Computed values

transition-state theory on RPBE with r²SCAN+rVV10's prefactor predicts that a single W adatom at a close-packed step on vicinal Pt(100) (remark: the same calculation in r2SCAN+rVV10 missed its lab check on barriers; the adatom is metastable, as it's lower once it enters or rearranges the surface; the prefactor is assumed, and may be tenfold off) has a rate per path of descending the step by exchange (25 °C) of 1e+11 s⁻¹. r²SCAN+rVV10 gives magnesium-doped ZrO$_2$, antipolar orthorhombic phase (Pbca), 6.25% of cation sites doped, 3.12% of oxygen sites vacant as compensation (epitaxially strained to the (111) plane of the polar phase at 0% biaxial strain, in its own lowest-energy orientation, single Zr$_{30}$Mg$_2$O$_{62}$ SQS) a mean Bader charge of Mg of 1.77 e, a mean Bader charge of Zr of 2.68 e and a mean Bader charge of O of -1.36 e. HSE06 on r²SCAN geometries gives a Ga atom (neighbours O at 1.86, 1.87, 1.89 and 1.94 Å; nearest metal Ga at 2.86 Å; 1.79 Å from the defect) at an O vacancy with one H 2.9 Å away (charge 0; as H on metal; the missing O was bonded to 3 Ga; the metals nearest to the vacant site are Ga at 1.7 Å, Ga at 1.8 Å, Ga at 2.2 Å, Ga at 3.4 Å and Ga at 3.4 Å) in gallium zinc oxide (amorphous, 5 Ga per 1 Zn) (remark: a learned potential made the glass; this form is never the stable one in HSE06) a net s spin on the atom (in its PAW sphere) of 0.014 electrons, a net p spin on the atom (in its PAW sphere) of 0.031 electrons and a net d spin on the atom (in its PAW sphere) of 0.021 electrons. PBEsol on rescaled r²SCAN geometries predicts that one Br atom captured by the Ti monovacancy in pentatitanium trisilicide in P6$_3$/mcm (lowest-energy Ti site) (remark: not checked against measurements; includes the vacancy's move to another kind of site) has a log10 of the vacancies per host atom needed to trap half of the Br (100 °C) of -6.0, a log10 of the vacancies per host atom needed to trap half of the Br (400 °C) of -4.1 and a log10 of the vacancies per host atom needed to trap half of the Br (800 °C) of -3.1. rev-vdW-DF2 gives Hf(NH$_3$)F$_4$* dissociation to Hf(NH$_2$)F$_4$* + H* on the HfN(100) surface exposing both Hf and N (remark: this method puts whole depositions too far uphill) a reaction energy (each species adsorbed separately) of -1.36 eV. r²SCAN on PBEsol geometries gives substitutional Ag on the Ta site at the 1/2⟨111⟩ screw dislocation in tantalum in Im$\bar{3}$m (Burgers vector b = 1/2⟨111⟩, ξ = ⟨111⟩, linear defect density of 1 per 8.5 Å) (remark: this method missed its lab check; only the best place tried, as it's hardly bound or is repelled) a binding energy to the dislocation (positive if they attract) of 0.00 eV. DFT-r2SCAN predicts that the (001) platinum silicide surface in Pnma (MnP-type structure, axes b < a < c, 17.9 Å slab, cut between atomic planes 0.98 Å apart, with Si outermost on both sides, reconstructed in a cell of 5.61 × 7.22 Å, on one of the slab's two faces, for the Si atom 0.20 Å below the outermost atom) (remark: in r2SCAN the structure is unstable, or nearly so, even before it's strained) has a Bader charge of 0.78 e, a shortest Si-Pt distance (the lower of its 2 distinct values) of 2.504 Å and a shortest Si-Pt distance (the higher of its 2 distinct values) of 2.515 Å. HSE06 ΔSCF on r²SCAN geometries predicts that an In atom (neighbours O at 2.07, 2.11, 2.14 and 2.34 Å; H at 1.73 Å; nearest metal In at 3.45 Å; 1.73 Å from the defect) at interstitial H (charge -1; as H on metal; nearest metals In at 1.7 Å, In at 2.0 Å, In at 3.0 Å, In at 3.3 Å and In at 3.4 Å) in amorphous In-Ga oxide (In:Ga = 3:1) (remark: not checked against measurements; a learned potential made the glass; usually not the lowest form at this charge; without the cell's charged background, about 0.2 eV higher per unit of positive charge) has a core-level In 3d binding-energy shift (relative to its element's mean in the defect-free film) of -0.20 eV. DFT-r2SCAN gives diffusion of the pair of substitutional Mg and a vacancy on Si sites along the (011) twin boundary in C54 TiSi2 (a shortest, c longest) (remark: not checked against measurements) a migration barrier (along [100]) of 1.64 eV, a migration barrier (along [01-1]) of 1.58 eV, a migration barrier in the easiest direction minus the bulk's of 0.48 eV and a migration barrier in the easiest direction minus the bulk's, plus the segregation energy of -0.19 eV. r²SCAN+rVV10 gives (Be, Ti)-codoped GaN in the rocksalt structure (16.7% and 16.7% of cation sites, respectively) (zero pressure, one Ga$_{32}$Be$_8$Ti$_8$N$_{48}$ SQS) an effective coordination number of Ga of 5.8, a mean bond length of Ga of 2.091 Å, an effective coordination number of Ti of 5.5, a mean bond length of Ti of 2.055 Å, an effective coordination number of Be of 3.0 and a mean bond length of Be of 1.707 Å. harmonic transition-state theory on RPBE//rev-vdW-DF2 predicts that the reaction Sc(MeCp)3* → Sc(cyclo[C(CH2)CHCHCHCH])(MeCp)2* + H* on Al/Sc-terminated Al3Sc(111) precovered with 3.4 C2H5 per nm² (supercell area of 2.03 nm²) (remark: the surface itself rearranges; the layer rearranges into a higher form than its reference, and a lower one may exist; any barrier to entering the layer is left out; may be too fast, as any rise to the separated fragments isn't counted) has a log10 of the reaction probability per collision from the gas (300 °C, if the layer doesn't block it) of -31.3. DFT-r2SCAN predicts that a Zn atom (neighbours O at 1.83, 1.91 and 2.05 Å; nearest metal Ga at 3.13 Å; 2.4 Å from the defect) at an O vacancy (charge +2; the missing O was bonded to 2 In, 1 Ga and 1 Zn; nearest metals In at 2.3 Å, In at 2.3 Å, Ga at 2.3 Å, Zn at 2.4 Å and Ga at 3.6 Å) in amorphous phase of In-Ga-Zn-O with 3:2:1 cation stoichiometry (remark: not checked against measurements; a learned potential made the glass; includes a lasting rearrangement of the glass; without the cell's charged background, about 0.2 eV higher per unit of positive charge; with the core hole its sign may differ) has an initial-state Zn 1s binding-energy shift (relative to its element's mean in the defect-free film) of 1.44 eV and an initial-state Zn 1s binding-energy shift (relative to the same atom without the defect) of 1.17 eV.